BiTi4S8 (F-43m, cubic); DFT-r2SCAN; titanium site moment 0.59 μB
Li8Bi2PdO10 (C2/m, monoclinic); DFT-r2SCAN; mean Bader basin volume V_Bader of Li 3.1 Å³; mean Bader basin volume V_Bader of Bi 12.3 Å³; mean Bader basin volume V_Bader of Pd 20.2 Å³; mean Bader basin volume V_Bader of O 14.7 Å³
Ta3O2 (Aem2, orthorhombic); DFT-r2SCAN; distance between the nearest tantalum and oxygen atoms 2.12 Å; Ta–Ta nearest-neighbor distance 2.68 Å
Cs2Nb4O11 (Imma); DFT-r2SCAN; mean atoms-in-molecules (AIM) charge on Cs 0.91 e; mean atoms-in-molecules (AIM) charge on Nb 2.86 e; mean atoms-in-molecules (AIM) charge on O -1.21 e
Hf4InSnC2 (P-6m2, hexagonal); DFT-r2SCAN; mean Bader basin volume V_Bader of Hf 14.0 Å³; mean Bader basin volume V_Bader of In 27.7 Å³; mean Bader basin volume V_Bader of Sn 27.5 Å³; mean Bader basin volume V_Bader of C 14.2 Å³
ZrRhCu2 (I4/mmm, tetragonal); DFT-r2SCAN; plasma energy 4.71 eV; rms Fermi velocity ⟨v_F²⟩^(1/2) 6.02 ×10⁵ m/s; ρ_0λ product 15.2 ×10⁻¹⁶ Ω m²; minimum plasma energy ħω_p 3.80 eV; highest plasma frequency ω_p in any direction 5.11 eV; resistivity–mean free path product along the best axis 13.1 ×10⁻¹⁶ Ω m²
Li4ZnAl3 (P-4m2, tetragonal); DFT-r2SCAN; calculated E_g 0.00 eV
Ba2Ca6Ir (Fm-3m, cubic); DFT-r2SCAN; logarithmic derivative of the magnetic moment with respect to volume -0.42; bulk modulus B 14.0 GPa
TaRhPtCu (I-4m2); DFT-r2SCAN; imaginary part of the interband dielectric function at 0.5 eV 3.3; imaginary part of the interband dielectric function at 0.75 eV 5.1; imaginary part of the interband dielectric function at 1 eV 19; imaginary part of the interband dielectric function at 1.25 eV 22; imaginary part of the interband dielectric function at 1.5 eV 23; imaginary part of the interband dielectric function at 2 eV 22
HfNbB3 (Cmcm, orthorhombic); DFT-r2SCAN; mean Bader basin volume V_Bader of Hf 11.2 Å³; mean Bader basin volume V_Bader of Nb 13.3 Å³; mean Bader basin volume V_Bader of B 9.3 Å³
Fr2NaCmI6 (Fm-3m, cubic); r²SCAN+rVV10 shifted to the HSE06 gap; direct absorption edge (α = 10 μm⁻¹) 5.06 eV; 589 nm absorption coefficient due to k-conserving transitions 0.00 per μm; theoretical maximum power conversion efficiency of a 0.5 μm thick solar cell from direct absorption 0.0 %
Ag4Ge2Te5 (R-3m); r²SCAN+rVV10; volume-normalised absorption cross-section of a small spherical particle in water over 400–700 nm 12 μm²/μm³; volume-normalised absorption cross-section of a small spherical particle in water over 700–1350 nm 4.8 μm²/μm³